Simulation summary

Ca2Tb3Si3 (space group Cmcm); DFT-r2SCAN; mass density: 5.13 g/cm³; D(E_F): 0.228 per eV per atom
LaRu4Sb12 (space group Im-3); DFT-r2SCAN; mass density: 8.18 g/cm³; E_compound − E_competing phases: -28 meV atom⁻¹; cohesion energy: 3.92 eV atom⁻¹; D(E_F): 0.49 per eV per atom
GdPtAs (space group P63/mmc); DFT-r2SCAN; mass density: 11.47 g/cm³; E_compound − E_competing phases: -59 meV atom⁻¹; cohesion energy: 5.55 eV atom⁻¹; D(E_F): 0.19 per eV per atom
CePdGa6 (space group P4/mmm); DFT-PBE; mass density: 7.24 g/cm³; E_compound − E_competing phases: -7 meV atom⁻¹; cohesion energy: 3.46 eV atom⁻¹; D(E_F): 0.68 per eV per atom